Simulation summary

## β-Si₃N₄(0001) surface with 6.0 NH₂ and 6.0 NH groups per nm², C atom (in C5H5Mg; bonded to H, 2 C and Mg; one of 2 alike) of the adsorbed product of the step N-H* + MgCp2 → N-Mg(C5H5)* + CpH, surface coverage 0.67 nm⁻²
PBEsol ΔSCF on r2SCAN+rVV10 geometries results
remark: its lab check passed, but had no case like this; the product may have lower forms
core-level C 1s binding energy (from the vacuum level of the adsorbate-free surface, calibrated to one measured line): 287.84 eV

## O(2×2)/Ru(0001) surface with hcp-site O at 1/4 ML coverage, C atom (bonded to 2 H, N and C; C-N 1.46 Å, C-C 1.51 Å; one of 2 alike) of intact adsorbed NEt3, surface coverage 0.99 nm⁻²
PBEsol ΔSCF on r2SCAN+rVV10 geometries results
remark: its lab check passed, but had no case like this
core-level C 1s binding energy (from the Fermi level, calibrated to one measured line): 285.36 eV

## dried a-SiO₂ with strained, exposed Si atoms and 1.4 free OH groups per nm², C atom (in C4H12NSi; bonded to 2 H, N and C; one of 2 alike) of reacted SiH2(NEt2)2 (split into C4H12NSi (on O) and C4H10N (on Si)), surface coverage 0.69 nm⁻²
PBEsol ΔSCF on r2SCAN+rVV10 geometries results
remark: its lab check passed, but had no case like this; one small patch, and a learned potential made the glass; the surface is metastable, as it has a lower form; other products may be lower
core-level C 1s binding energy (from the vacuum level of the adsorbate-free surface, calibrated to one measured line): 291.38 eV

## gaseous fluorotrimethylsilane (SiMe3F), C atom (bonded to 3 H and Si; one of 3 alike), isolated-molecule calculation
HSE06 ΔSCF on r2SCAN+rVV10 geometries results
core-level C 1s binding energy (from the vacuum level, calibrated to one measured line): 290.16 eV
core-level C 1s binding-energy shift (relative to C bonded to 4 H in gaseous CH4): -0.68 eV